Simulation summary

Task: estimate the r2SCAN+rVV10 result for amorphous Ge50Se30Te20 (remark: a learned potential made the glass; this method failed its lab check; its conductivities tend to be low).
Answer: κAF at 100 K 0.166 W m⁻¹ K⁻¹, κAF at 150 K 0.176 W m⁻¹ K⁻¹, κAF at 200 K 0.180 W m⁻¹ K⁻¹, κAF at 250 K 0.182 W m⁻¹ K⁻¹, κAF at 400 K 0.184 W m⁻¹ K⁻¹ and κAF at 500 K 0.185 W m⁻¹ K⁻¹

Q: What does r2SCAN+rVV10 give for amorphous Sb–Se–S (28 at.% Sb, 52 at.% Se and 20 at.% S) (remark: a learned potential made the glass; this method failed its lab check; its conductivities tend to be low)?
A: The κAF at 600 K is 0.169 W m⁻¹ K⁻¹.

Task: estimate the r2SCAN+rVV10 result for amorphous As5Te58S37 (remark: a learned potential made the glass; this method failed its lab check; its conductivities tend to be low).
Answer: κAF at 100 K 0.133 W m⁻¹ K⁻¹, κAF at 150 K 0.139 W m⁻¹ K⁻¹, κAF at 200 K 0.141 W m⁻¹ K⁻¹, κAF at 250 K 0.142 W m⁻¹ K⁻¹, κAF at 400 K 0.144 W m⁻¹ K⁻¹ and κAF at 500 K 0.144 W m⁻¹ K⁻¹

Q: What does r2SCAN+rVV10 give for amorphous In56Ga24Zn20 oxide (remark: a learned potential made the glass; this method failed its lab check; its conductivities tend to be low)?
A: The κAF at 100 K is 0.456 W m⁻¹ K⁻¹, the κAF at 150 K is 0.589 W m⁻¹ K⁻¹, the κAF at 200 K is 0.678 W m⁻¹ K⁻¹, the κAF at 250 K is 0.739 W m⁻¹ K⁻¹, the κAF at 400 K is 0.832 W m⁻¹ K⁻¹ and the κAF at 500 K is 0.859 W m⁻¹ K⁻¹.

Q: What does r2SCAN+rVV10 give for amorphous Zr0.57Ti0.22Y0.21Ox (remark: a learned potential made the glass; this method failed its lab check; its conductivities tend to be low)?
A: The κAF at 100 K is 0.497 W m⁻¹ K⁻¹, the κAF at 150 K is 0.710 W m⁻¹ K⁻¹, the κAF at 200 K is 0.862 W m⁻¹ K⁻¹, the κAF at 250 K is 0.968 W m⁻¹ K⁻¹, the κAF at 400 K is 1.13 W m⁻¹ K⁻¹ and the κAF at 500 K is 1.18 W m⁻¹ K⁻¹.

Q: What does r2SCAN+rVV10 give for amorphous Hf-Lu-O-N (cation ratio Hf:Lu = 87:13, N/(N+O) = 0.31) (remark: a learned potential made the glass; this method failed its lab check; its conductivities tend to be low)?
A: The κAF at 600 K is 0.943 W m⁻¹ K⁻¹.

Q: What does r2SCAN+rVV10 give for amorphous C:H (5 at.% H, 3.254 g/cc) (remark: a learned potential made the glass; the glass is under strong stress; this method failed its lab check; its conductivities tend to be low)?
A: The κAF at 100 K is 0.457 W m⁻¹ K⁻¹, the κAF at 150 K is 0.935 W m⁻¹ K⁻¹, the κAF at 200 K is 1.45 W m⁻¹ K⁻¹, the κAF at 250 K is 1.95 W m⁻¹ K⁻¹, the κAF at 400 K is 3.08 W m⁻¹ K⁻¹ and the κAF at 500 K is 3.55 W m⁻¹ K⁻¹.

Task: estimate the r2SCAN+rVV10 result for amorphous germanium silicon titanium oxide (Si/(Ge+Si+Ti) = 0.26, Ti/(Ge+Si+Ti) = 0.2) (remark: a learned potential made the glass; this method failed its lab check; its conductivities tend to be low).
Answer: κAF at 100 K 0.403 W m⁻¹ K⁻¹, κAF at 150 K 0.519 W m⁻¹ K⁻¹, κAF at 200 K 0.591 W m⁻¹ K⁻¹, κAF at 250 K 0.642 W m⁻¹ K⁻¹, κAF at 400 K 0.731 W m⁻¹ K⁻¹ and κAF at 500 K 0.762 W m⁻¹ K⁻¹

Q: What does r2SCAN+rVV10 give for amorphous Al0.57Ti0.29Hf0.14Ox (remark: a learned potential made the glass; this method failed its lab check; its conductivities tend to be low)?
A: The κAF at 600 K is 1.48 W m⁻¹ K⁻¹.

Q: What does r2SCAN+rVV10 give for amorphous Si0.61Ti0.25Al0.08Zr0.06Ox (remark: a learned potential made the glass; this method failed its lab check; its conductivities tend to be low)?
A: The κAF at 600 K is 1.06 W m⁻¹ K⁻¹.

Task: estimate the r2SCAN+rVV10 result for amorphous silicon zirconium oxide (Zr/(Si+Zr) = 0.19) (remark: a learned potential made the glass; this method failed its lab check; its conductivities tend to be low).
Answer: κAF at 100 K 0.429 W m⁻¹ K⁻¹, κAF at 150 K 0.575 W m⁻¹ K⁻¹, κAF at 200 K 0.675 W m⁻¹ K⁻¹, κAF at 250 K 0.747 W m⁻¹ K⁻¹, κAF at 400 K 0.878 W m⁻¹ K⁻¹ and κAF at 500 K 0.927 W m⁻¹ K⁻¹

Task: estimate the r2SCAN+rVV10 result for amorphous Sn–Te–S (9 at.% Sn, 74 at.% Te and 17 at.% S) (remark: a learned potential made the glass; this method failed its lab check; its conductivities tend to be low).
Answer: κAF at 100 K 0.128 W m⁻¹ K⁻¹, κAF at 150 K 0.133 W m⁻¹ K⁻¹, κAF at 200 K 0.134 W m⁻¹ K⁻¹, κAF at 250 K 0.135 W m⁻¹ K⁻¹, κAF at 400 K 0.136 W m⁻¹ K⁻¹ and κAF at 500 K 0.137 W m⁻¹ K⁻¹

Q: What does r2SCAN+rVV10 give for amorphous Ga–S (26 at.% Ga and 74 at.% S) (remark: a learned potential made the glass; this method failed its lab check; its conductivities tend to be low)?
A: The κAF at 600 K is 0.204 W m⁻¹ K⁻¹.

Task: estimate the r2SCAN+rVV10 result for amorphous Zr0.35Hf0.25La0.25Ti0.15Ox (remark: a learned potential made the glass; this method failed its lab check; its conductivities tend to be low).
Answer: κAF at 600 K 0.970 W m⁻¹ K⁻¹

Task: estimate the r2SCAN+rVV10 result for amorphous Si-Al-O-N (cation ratio Si:Al = 93:7, N/(N+O) = 0.35) (remark: a learned potential made the glass; this method failed its lab check; its conductivities tend to be low).
Answer: κAF at 600 K 1.31 W m⁻¹ K⁻¹

Task: estimate the r2SCAN+rVV10 result for amorphous silicon-nitrogen (58 at.% Si and 42 at.% N, 2.467 g/cc) (remark: a learned potential made the glass; this method failed its lab check; its conductivities tend to be low).
Answer: κAF at 100 K 0.418 W m⁻¹ K⁻¹, κAF at 150 K 0.626 W m⁻¹ K⁻¹, κAF at 200 K 0.768 W m⁻¹ K⁻¹, κAF at 250 K 0.867 W m⁻¹ K⁻¹, κAF at 400 K 1.02 W m⁻¹ K⁻¹ and κAF at 500 K 1.07 W m⁻¹ K⁻¹